DFT results

Crystal  Symmetry  Functional  Remark  Energy relative to the composition-weighted average of TiCoSi and TiRuSi in their P-62m forms [meV/atom]
Ti₃Co₂RuSi₃  Amm2, No. 38  SG4  doubtful: the cell and its end members may not have kept one structure  6.434
Ti₃CoRu₂Si₃  Amm2, No. 38  LDA  doubtful: it includes the strain energy of another functional's geometry  7.848